DFT-r2SCAN predicts that In5Al2GaP3Sb5 in Pm, No. 6 has a V/N of 29 Å³/atom. PET-MAD-S 1.6+D3(BJ) (machine-learned potential) predicts that PbGeC2 in P3m1, No. 156 has a K_0 of 121 GPa. DFT-PBEsol predicts that substitutional hafnium on the bismuth site in tetragonal scheelite bismuth vanadate in I41/a, No. 88 (sublattice concentration 1/4) has a substitution energy E_sub of -4.9 eV. DFT-r2SCAN predicts that CrB4 (chromium tetraboride) in Pnnm, No. 58 has a density of states N(E) averaged over approximately E_F ± 0.4 eV of 0.108 states/eV per atom. DFT-PBE gives rock-salt scandium nitride in Fm-3m, No. 225 (remark: doubtful) a polycrystalline longitudinal sound velocity of 9.719 km s⁻¹, a transverse sound velocity v_t of the polycrystalline aggregate of 5.987 km s⁻¹ and a Debye temperature from elastic wave velocities of 872.0 K. Measurements on ScN (Fm-3m) find a Debye temperature of 721 K. DFT-PBEsol predicts that a (001)-oriented surface of Na2FeCdAs2 in P-4m2, No. 115 (film 21.6 angstroms in thickness) has an average nearest-neighbor distance of 2.773 angstrom, a z_max − z_min of the slab's atomic positions of 19.44 angstrom and a smallest interatomic separation of 2.626 angstrom. DFT-PBE predicts that a neutral cesium-site vacancy in vacancy-ordered double perovskite cesium hafnium iodide (supercell of 36 atoms) has a largest atomic spin magnetic moment of 0.021 μ_B. DFT-r2SCAN gives GaAl4Sb5 in Cm, No. 8 an a-axis lattice constant of 7.559 angstrom, a length of lattice vector b of 21.84 angstrom and a lattice constant c of 4.365 angstrom. rev-vdW-DF2 gives a 2D form of Ge2TeSe in Pmc21, No. 26 (1-layer) a CBM depth below vacuum of 3.7 eV. DFT-PBE gives a (110)-oriented surface of VNiSi in F-43m, No. 216 (film 7.7 angstroms in thickness) a VBM depth below vacuum of 4.8 eV. PBE+D3(BJ)+SOC predicts that a (110) film of LiI (about 11 Å thick, with Br for the outermost I) has a CBM depth below vacuum of 1.6 eV. SevenNet-0 (machine-learned potential) predicts that a (010)-oriented surface of Au2O3 (gold(III) oxide) in Fdd2, No. 43 (film 6.4 angstroms in thickness) has a γ_surf of 0.7 J/m². DFT-r2SCAN predicts that a (10-10)-oriented surface of cinnabar-type mercury selenide in P3121, No. 152 (film 6.2 angstroms in thickness) has an average nearest-neighbor distance of 2.515 angstrom, a z_max − z_min of the slab's atomic positions of 4.569 angstrom and a smallest interatomic separation of 2.493 angstrom. DFT-r2SCAN predicts that Y2Sc2InN5 in C2/m, No. 12 has a calculated widest gap in the density of states around E_F of 1.115 eV and a calculated energy of the lowest unoccupied state relative to the highest occupied state of 1.115 eV. PET-MAD-S 1.6 (machine-learned potential) predicts that ε-Au3In has a formation energy from the elements of -0.1 eV per atom. DFT-r2SCAN predicts that the (11-20) surface of wurtzite AlN in P63mc (9.4 Å film) (remark: doubtful: it includes the strain energy of another functional's geometry) has a γ_surf of 2.5 J/m². DFT (LDA) predicts that the (110) surface of Ge2N2O in Cmc21 (9.8 Å film) has a VBM depth below vacuum of 6.7 eV. DFT-PBE gives a (001)-oriented surface of Hf3C2N in Immm, No. 71 (film 19.4 angstroms in thickness) a density of states N(E) averaged over approximately E_F ± 0.2 eV of 0.256 states/eV per atom. r2SCAN+D3(BJ)-ATM gives a 2D form of CuHFCl in R3m, No. 160 (3L) an energy of cleavage of 1.0 J/m². MACE-MPA-0 (machine-learned potential) predicts that Nb4PBr in P4mm, No. 99 has a V/N of 20 Å³/atom. vdW-DF-cx gives a (110)-oriented surface of BSb (boron antimonide) in F-43m, No. 216 (film 7.4 angstroms in thickness) a calculated electronic band gap of 0.2 eV. DFT-PBE predicts that substitutional zinc on the gallium site in zinc-blende gallium antimonide in F-43m, No. 216 (sublattice concentration 1/16) has an a-axis lattice constant of 6.206 angstrom, a mean distance between the dopant and its 4 nearest neighbours of 2.648 angstrom and a per-atom volume change ΔV/V_0 of -0.425 %. DFT-PBEsol gives WMoSi4 in Imma, No. 74 a calculated electronic band gap of 0.0 eV. DFT-PBE gives LuScGa2O6 in P-3m1, No. 164 (remark: doubtful: it includes the strain energy of another functional's geometry) a mixing energy relative to LuGaO3 and ScGaO3 in the P63/mmc structure of 7.767 meV per atom.